Simulation summary

According to r²SCAN, an O atom (bonded to 1 In, 1 Ga and 1 Zn; 3.07 Å from the defect) at an O vacancy holding one H (charge +1; as H on metal; the missing O was bonded to 2 In and 1 Zn; nearest metals In at 2.0 Å, In at 2.2 Å, Zn at 2.6 Å, Ga at 3.4 Å and Ga at 3.6 Å) in am-InGaZnO4 (remark: such values missed their lab check; a learned potential made the glass; includes a lasting rearrangement of the glass) has a ¹⁷O QCC (C_Q) of 5.03 MHz and a quadrupole asymmetry parameter η of 0.38.